cubic BaSnO3 (Pm-3m), Se substituting for Sn, 1 in 8
functional: HSE06
calculated widest gap near the Fermi level: 3.025 eV
calculated gap between filled and empty levels: 3.025 eV
observed: undoped BaSnO3 (perovskite, Pm-3m): band gap = 3.1 eV

FeCsS2O8 (P-3, trigonal)
functional: revTPSS
remark: not the ground state
largest spin moment on one atom: 4.079 μB